Simulation summary

We ran r2SCAN+rVV10 on the reaction O-H* + Hf(NMe2)4 → O-Hf(NMe2)3* + HNMe2 (Hf(NMe2)4 = tetrakis(dimethylamido)hafnium) at a full inhibitor layer of 1,2,4-triazole (bound by triazole + OH* → C2H2N3* + H2O; 4.2 per nm²) on amorphous HfO2 with 6.7 OH per nm² (1.19 nm² cell) (remark: one patch of a glass that a learned potential made) and found that its transition-state Bader charge of the reacting O atom is -1.32 e, its transition-state Bader charge of the reacting H atom is 0.57 e, its transition-state Bader charge of the reacting Hf atom is 2.41 e and its transition-state Bader charge of the reacting N atom is -1.19 e.

When the reaction O-H* + Mo(MeCp)(CO)2(NO) → O-Mo(CO)2(NO)* + MeCpH (Mo(MeCp)(CO)2(NO) = dicarbonyl(methylcyclopentadienyl)(nitrosyl)molybdenum) on amorphous Al2O3 film surface with an areal OH density of 7.2/nm² (lateral cell area: 1.11 nm²) is calculated with r2SCAN+rVV10 (remark: crowded by its periodic images; one patch of a glass that a learned potential made; the slab has a lower form), the transition-state Bader charge of the reacting O atom is -1.41 e, the transition-state Bader charge of the reacting H atom is 0.36 e and the transition-state Bader charge of the reacting Mo atom is 1.70 e.

When the etch step (*O)Si(OH)3 + HF(g) → *OH + SiF(OH)3(g) (HF breaking the last Si-O back bond; once the site has reacted with 2 H2O) on α-cristobalite SiO2(101) slab terminated by 4.9 single Si–OH groups per nm² of surface (periodic slab with a lateral area of 1.63 nm²) is calculated with r2SCAN+rVV10 (remark: charges from the smooth valence density), the transition-state Bader charge q of the reacting oxygen atom is -1.57 e, the transition-state Bader charge q of the reacting silicon atom is 3.22 e, the transition-state Bader charge q of the reacting fluorine atom is -0.79 e and the transition-state Bader charge q of the reacting hydrogen atom is 0.70 e.

When the reaction [C5H7O2]* + Ru(tmm)(CO)3 → [C5H7O2]Ru(tmm)(CO)2* + CO (Ru(tmm)(CO)3 = tricarbonyl(trimethylenemethane)ruthenium) at a full inhibitor layer of acetylacetone (enol) (bound by Hacac + OH* → C5H7O2* + H2O; 2.0 per nm²) on amorphous TiO2 film surface with an areal OH density of 4.1/nm² (lateral cell area: 1.46 nm²) is calculated with r2SCAN+rVV10 (remark: one patch of a glass that a learned potential made), the transition-state Bader charge of the reacting O atom is -1.23 e, the transition-state Bader charge of the reacting Ru atom is 0.84 e and the transition-state Bader charge of the reacting C atom is 1.19 e.

We ran r2SCAN+rVV10 on the reaction O-H* + Ru(tmm)(CO)3 → O-Ru(CO)3(tmm·H)* (Ru(tmm)(CO)3 = tricarbonyl(trimethylenemethane)ruthenium) at a full inhibitor layer of bis(dimethylamino)dimethylsilane (bound by SiMe2(NMe2)2 + H* → SiC4H12N* + C2H7N; 2.0 per nm²), less one molecule per cell, on OH/NH-covered β-Si3N4(0001), with 6.0 OH nm⁻² and 6.0 NH nm⁻² (lateral cell area: 1.50 nm²) (remark: the slab has a lower form) and found that its transition-state Bader charge of the reacting O atom is -1.53 e, its transition-state Bader charge of the reacting H atom is 0.22 e, its transition-state Bader charge of the reacting Ru atom is 0.98 e and its transition-state Bader charge of the reacting C atom is -0.18 e.